Calculated properties

We ran r²SCAN+rVV10 on Gd(OH)₂Cl (P2₁/m, No. 11) and found that its net spin moment is 0.00 Bohr magnetons per atom.

When the strontium lanthanum gallium sulfide Sr₂LaGaS₅ (Fmmm, No. 69) is calculated with DFT (r2SCAN), the ΔHf is -2.00 eV per atom.

When Cs4RaNp3O12 (Amm2) is calculated with r²SCAN+rVV10, the computed band-gap energy is 0.71 eV.

When the cesium potassium cobalt oxide CsKCoO₃ (Aem2, No. 39) is calculated with r²SCAN+U, the mass per unit volume is 3.84 g/cm^3 and the signed distance to the hull of all other phases (positive above) is 33 meV per atom.

When Sc2MnGe2 (P4/mbm) is calculated with DFT (PBE), the largest local moment is 2.84 μB, the magnetisation μ0M is 0.00 T, the unsigned degree of spin polarisation at EF is 0.0 % and the energetic preference for ferromagnetism over the lowest-lying alternative ordering is -68.9 meV per magnetic atom.

When the sodium aluminum phosphide Na₃Al₅P₆ (P31m, No. 157) is calculated with hybrid DFT (HSE06), the computed minimum direct energy gap is 2.62 eV.

When the lithium silver fluoride LiAgF₆ (R-3, No. 148) is calculated with DFT (r2SCAN), the ΔHf is -1.44 eV per atom.

When V2MoO6 (C2/m) is calculated with DFT (r2SCAN), the largest local moment is 1.22 μB, the magnetisation μ0M is 0.50 T, the unsigned degree of spin polarisation at EF is 100 % and the energetic preference for ferromagnetism over the lowest-lying alternative ordering is 50 meV per magnetic atom.

When the barium lanthanum platinum silicide BaLa₄PtSi₄ (Cmcm, No. 63) is calculated with DFT (r2SCAN), the mean atomic volume is 27.4 Å³ per atom.

We ran r²SCAN+D3 on RbZr3I6 (P-1) and found that its net spin moment is 0.00 Bohr magnetons per atom.

When the yttrium aluminum germanide Y₂AlGe₂ (Immm, No. 71) is calculated with DFT (r2SCAN), the ρ(300 K) is 27.9 uOhm cm.

We ran DFT (r2SCAN) on K₂GeTeO₆ (R3, No. 146) and found that its mass per unit volume is 4.37 g/cm^3, its signed distance to the hull of all other phases (positive above) is -11 meV per atom and its E_coh is 4.14 eV per atom.